First-principles data

Q: What does r²SCAN on r²SCAN+rVV10 geometries give for a surface Ir atom (bonded to 9 Ir, and to N of the adsorbate; level with the adsorbate-free surface's top heavy atom; one of 3 alike) beside the adsorbed product of the step N2H4 → NHNH2* + H* (N2H4 dissociates at a bond to H) on clean Ir(111) (coverage 0.98 per nm²) (remark: the product may have lower forms)?
A: The ground-state partial charge on Ir from Bader analysis is 0.11 e and the final-state partial charge on Ir from Bader analysis, including the charge of the core hole is -0.05 e.